AuBaGe2SiSr (No. 69) / r2SCAN / mean Bader basin volume V_Bader of Ba: 26.6 Å3 / mean Bader basin volume V_Bader of Sr: 20.7 Å3 / mean Bader basin volume V_Bader of Au: 29.8 Å3 / mean Bader basin volume V_Bader of Ge: 27.1 Å3 / mean Bader basin volume V_Bader of Si: 24.5 Å3
Cr3O5Rb (No. 12) / HSE06 / calculated minimum direct band gap: 4.18 eV
BrCs2I5Mo (No. 107) / HSE06 / calculated bandgap: 0.00 eV
Ga3RhRu2Zr3 (No. 189) / r2SCAN / calculated bandgap: 0.00 eV
HgS4SiSr (No. 40) / r2SCAN + spin-orbit coupling / magnitude of the valence-band spin splitting: 0.00 meV / linear spin-splitting coefficient for holes: 0.07 eV Å / spin-splitting energy ΔE (CB): 0.00 meV / spin-splitting strength α in the conduction band: 0.08 eV Å
As2SeZr (No. 99) / r2SCAN+rVV10 / E_f: -0.85 eV/atom
BiGeF7 (P21) / r2SCAN / mean Bader charge on bismuth atoms: 2.38 e / mean Bader charge on germanium atoms: 2.83 e / mean Bader charge on fluorine atoms: -0.74 e
AgInY (No. 62) / r2SCAN / small-sphere absorption in water over the 400–700 nm range: 23 μm²/μm³ / small-sphere absorption in water over the 700–1350 nm range: 6.8 μm²/μm³
CaF8LiW (No. 82) / r2SCAN+U / E_above_hull: 14 meV per atom / density: 4.77 g/cm3
SrMnO4 (P21/c) / r2SCAN+U / Nv at 300 K: 2.1e+20 per cm³ / ΔE to next VB (same spin): 0.00 eV / magnitude of the VBM offset between spin channels: 1.41 eV
ErNa3Nd2Te6 (No. 12) / r2SCAN+rVV10 / effective electron mass in the a direction: 0.40 m_e / b-axis electron effective mass: 0.40 m_e / conduction-band effective mass normal to the (001) plane: 0.59 m_e
NiRhZn2 (No. 225) / r2SCAN / atomic volume: 12.5 Å3/atom
AgBi2O6Ru (No. 146) / r2SCAN / closest Ru–O contact distance: 1.95 Å / closest Ag–O contact distance: 2.24 Å / closest Bi–O contact distance: 2.31 Å
CsGeSbTe3 (P21/m) / r2SCAN+rVV10 shifted to the HSE06 gap / RI at 589 nm (along b): 3.87 / refractive index at 589 nm for light polarized at 36° to a: 3.59 / n (λ = 589 nm, E at 13° to c): 4.25
Bi2CrHf6 (No. 189) / r2SCAN / elastic shear modulus: 51.5 GPa / tensile modulus: 133 GPa / Poisson coefficient: 0.29 / density: 13 g/cm3 / incompressibility K: 104 GPa / A^U: 0.59
Co2F8NiSr (No. 10) / r2SCAN+U / atomic volume: 13.1 Å3/atom
ordered AgIn0.5Ga0.5O2 (No. 164) / r2SCAN / n(Ag 4d) per atom summed over filled states: 9.7 / Ag 4d-band center vs. VBM (occupied states): -2.96 eV / n(In 5s) per atom summed over filled states: 0.5 / In 5s-band center vs. VBM (occupied states): -5.66 eV / n(In 5p) per atom summed over filled states: 0.7 / In 5p-band center vs. VBM (occupied states): -4.04 eV
HfNbTa3 (No. 63) / r2SCAN / electronic density of states N(EF) with SO coupling: 1.32 per eV per atom / E_coh (SOC): 6.91 eV/atom
CsF7Xe (No. 198) / r2SCAN + spin-orbit coupling / magnitude of the valence-band spin splitting: 2 meV / spin-splitting energy ΔE (CB): 18 meV / spin-splitting strength α in the conduction band: 0.08 eV Å
ordered In0.6Ga0.4 (No. 127) / r2SCAN / width of the photon-energy range with hyperbolic dispersion: 0.00 eV / average interband dielectric loss factor ε″ over the 800–2500 nm band: 105
La21Cr8Sn7C12 (R3m) / r2SCAN / closest Cr–C contact distance: 1.92 Å / closest La–C contact distance: 2.56 Å / closest La–Sn contact distance: 3.39 Å
CrCuNaS3 (No. 11) / r2SCAN / worst-axis resistivity scaling figure of merit ρ0 × λ: 530 ×10⁻¹⁶ Ω m² / current spin polarization: 14 %
Ca2GeO4 (No. 14) / r2SCAN / E_above_hull: 42 meV per atom / cohesive energy per atom: 5.53 eV/atom / density: 3.94 g/cm3; vs expt.: Ca2GeO4 (γ, olivine type, Pnma): density 3.53 g/cm³
Cl8Cs2Sn3 (No. 12) / r2SCAN+rVV10 / n(Cs 5p) per atom summed over filled states: 6.0 / Cs 5p-band center vs. VBM (occupied states): -7.33 eV / n(Sn 5s) per atom summed over filled states: 1.9 / Sn 5s-band center vs. VBM (occupied states): -4.60 eV / n(Sn 5p) per atom summed over filled states: 1.4 / n(Cl 3p) per atom summed over filled states: 5.5